Computed values

YTeF (space group #129) was studied in r2SCAN+rVV10, where its single-axis rms displacement u$_{rms}$ (Y, 298 K) equals 0.088 angstrom, its single-axis rms displacement u$_{rms}$ (Te, 298 K) equals 0.085 angstrom and its single-axis rms displacement u$_{rms}$ (F, 298 K) equals 0.108 angstrom.

Within r²SCAN, NaLiSe (space group #62) is found to have a single-axis rms displacement u$_{rms}$ (Na, 298 K) of 0.137 angstrom, a single-axis rms displacement u$_{rms}$ (Li, 298 K) of 0.132 angstrom and a single-axis rms displacement u$_{rms}$ (Se, 298 K) of 0.103 angstrom.

Ba$_2$HfZrN$_4$ (space group #99) was studied in r²SCAN, where its single-axis rms displacement u$_{rms}$ (Ba, 298 K) equals 0.094 angstrom, its single-axis rms displacement u$_{rms}$ (Hf, 298 K) equals 0.061 angstrom, its single-axis rms displacement u$_{rms}$ (Zr, 298 K) equals 0.062 angstrom and its single-axis rms displacement u$_{rms}$ (N, 298 K) equals 0.093 angstrom.

Within r2SCAN+U, Ba$_2$YCr$_3$O$_7$ (space group #47) is found to have a single-axis rms displacement u$_{rms}$ (Ba, 298 K) of 0.073 angstrom, a single-axis rms displacement u$_{rms}$ (Y, 298 K) of 0.065 angstrom, a single-axis rms displacement u$_{rms}$ (Cr, 298 K) of 0.061 angstrom and a single-axis rms displacement u$_{rms}$ (O, 298 K) of 0.079 angstrom.

Within r²SCAN, TiFeRuSn (space group #216) is found to have a single-axis rms displacement u$_{rms}$ (Ti, 298 K) of 0.063 angstrom, a single-axis rms displacement u$_{rms}$ (Fe, 298 K) of 0.063 angstrom, a single-axis rms displacement u$_{rms}$ (Ru, 298 K) of 0.057 angstrom and a single-axis rms displacement u$_{rms}$ (Sn, 298 K) of 0.059 angstrom.

SrScO(BO$_3$) (space group #62) was studied in r²SCAN, where its single-axis rms displacement u$_{rms}$ (Sr, 298 K) equals 0.078 angstrom, its single-axis rms displacement u$_{rms}$ (Sc, 298 K) equals 0.073 angstrom, its single-axis rms displacement u$_{rms}$ (B, 298 K) equals 0.074 angstrom and its single-axis rms displacement u$_{rms}$ (O, 298 K) equals 0.086 angstrom.

orthorhombic samarium trifluoride was studied in r²SCAN, where its single-axis rms displacement u$_{rms}$ (Sm, 298 K) equals 0.064 angstrom and its single-axis rms displacement u$_{rms}$ (F, 298 K) equals 0.093 angstrom.

Within r2SCAN+rVV10, KSn$_2$Cl$_5$ (space group #140) is found to have a single-axis rms displacement u$_{rms}$ (K, 298 K) of 0.177 angstrom, a single-axis rms displacement u$_{rms}$ (Sn, 298 K) of 0.172 angstrom and a single-axis rms displacement u$_{rms}$ (Cl, 298 K) of 0.161 angstrom.

Within r²SCAN, Ag$_6$MnGeS$_8$ (space group #216) is found to have a single-axis rms displacement u$_{rms}$ (Ag, 298 K) of 0.185 angstrom, a single-axis rms displacement u$_{rms}$ (Mn, 298 K) of 0.127 angstrom, a single-axis rms displacement u$_{rms}$ (Ge, 298 K) of 0.112 angstrom and a single-axis rms displacement u$_{rms}$ (S, 298 K) of 0.141 angstrom.

Within r²SCAN, ordered Sr$_{0.75}$Ca$_{0.25}$O (space group #221) is found to have a single-axis rms displacement u$_{rms}$ (Sr, 298 K) of 0.073 angstrom, a single-axis rms displacement u$_{rms}$ (Ca, 298 K) of 0.099 angstrom and a single-axis rms displacement u$_{rms}$ (O, 298 K) of 0.100 angstrom.

Ca$_2$InNbO$_6$ (space group #14) was studied in r²SCAN, where its single-axis rms displacement u$_{rms}$ (Ca, 298 K) equals 0.086 angstrom, its single-axis rms displacement u$_{rms}$ (In, 298 K) equals 0.061 angstrom, its single-axis rms displacement u$_{rms}$ (Nb, 298 K) equals 0.058 angstrom and its single-axis rms displacement u$_{rms}$ (O, 298 K) equals 0.085 angstrom.

BaAuSF (space group #67) was studied in r²SCAN, where its single-axis rms displacement u$_{rms}$ (Ba, 298 K) equals 0.102 angstrom, its single-axis rms displacement u$_{rms}$ (Au, 298 K) equals 0.122 angstrom, its single-axis rms displacement u$_{rms}$ (S, 298 K) equals 0.117 angstrom and its single-axis rms displacement u$_{rms}$ (F, 298 K) equals 0.116 angstrom.

Within r2SCAN+U, Cu$_2$ScCrO$_4$ (space group #164) is found to have a single-axis rms displacement u$_{rms}$ (Cu, 298 K) of 0.111 angstrom, a single-axis rms displacement u$_{rms}$ (Sc, 298 K) of 0.075 angstrom, a single-axis rms displacement u$_{rms}$ (Cr, 298 K) of 0.061 angstrom and a single-axis rms displacement u$_{rms}$ (O, 298 K) of 0.073 angstrom.

Within r2SCAN+rVV10, ordered FeSe$_{0.5}$S$_{0.5}$ (space group #99) is found to have a single-axis rms displacement u$_{rms}$ (Fe, 298 K) of 0.111 angstrom, a single-axis rms displacement u$_{rms}$ (Se, 298 K) of 0.112 angstrom and a single-axis rms displacement u$_{rms}$ (S, 298 K) of 0.111 angstrom.

ZrOTe (space group #129) was studied in r2SCAN+rVV10, where its single-axis rms displacement u$_{rms}$ (Zr, 298 K) equals 0.074 angstrom, its single-axis rms displacement u$_{rms}$ (O, 298 K) equals 0.078 angstrom and its single-axis rms displacement u$_{rms}$ (Te, 298 K) equals 0.088 angstrom.

BaYCuTe$_3$ (space group #63) was studied in r2SCAN+rVV10, where its single-axis rms displacement u$_{rms}$ (Ba, 298 K) equals 0.121 angstrom, its single-axis rms displacement u$_{rms}$ (Y, 298 K) equals 0.103 angstrom, its single-axis rms displacement u$_{rms}$ (Cu, 298 K) equals 0.140 angstrom and its single-axis rms displacement u$_{rms}$ (Te, 298 K) equals 0.103 angstrom.